compound; symmetry; system; method; density of states within about 0.4 eV of the Fermi level [states/eV per atom]
rhombohedral C2Ge5Si6Sn; R3m, no. 160; -; r2SCAN+SOC; 0.054
Y2IrPd3Ga4; P-4m2; Ag substituting for Ir, 1 in 4; DFT-LDA; 0.564
rhombohedral C2N3Ti4V; R3m, no. 160; substitutional S on the N site (S_N) (site 3 of 3), 1 in 12; SOGGA11; 0.395
Ca3Ag2Al9; C2/m; neutral N interstitial, 28-atom cell; PBEsol+D3(BJ); 0.277
cubic Laves phase LaAl2; Fd-3m; neutral La vacancy, 24-atom cell; DFT-LDA; 0.545
La2Ni4GaSi3; P-4m2; neutral Si vacancy (4-fold site), 30-atom cell; r²SCAN; 0.736
hexagonal Hf2N4NbZr; P-6m2, no. 187; -; GGA-PBEsol; 0.338
rhombohedral CMoTi; R3m, no. 160; substitutional Ta on the Mo site (TaMo) (site 2 of 2), 1 in 8; HSE; 0.529
trigonal SnTiZr; P31m, no. 157; neutral Ti on the Zr site (TiZr), 27-atom cell; r²SCAN; 0.722
orthorhombic In3MgSc4; Pmma, no. 51; substitutional Ta on the Sc site (TaSc) (site 2 of 2), 1 in 16; r2SCAN+SOC; 0.740
hexagonal Al3Ir; P6_3/mmc, no. 194; substitutional Mo on the Ir site (MoIr), 25% Mo; HSE; 0.199
Pd4Ag5Sn3; P3m1; -; r2SCAN+D3(BJ)-ATM+SOC; 0.351